{"formula": "ligand-exchange pathway from PtCl₂(CO)₂ + GeH₄ to PtHCl(CO)₂ + GeH₃Cl in the gas phase", "xc": "PBE0-D3(BJ)//ωB97X-D3(BJ)", "remark": "not checked against measurements", "H(TS) − ΣH(isolated starting reactants) at 298 K for step 1 of 2 on the singlet path [kJ mol⁻¹]": 95.9}